Calculated properties

PBE+D3 run on Ga4C3 (gallium carbide) (R-3m, #166), neutral missing carbon atom (6-fold site), Ga-rich limit, 28-atom supercell (remark: doubtful: it includes the strain energy of another functional's geometry) finished: defect formation enthalpy ΔH_f = 1.35 eV
MACE-MPA-0 (machine-learned potential) run on Ta5NbN6 (P-62m) finished: elastic stiffness coefficient c44 = 91.83 GPa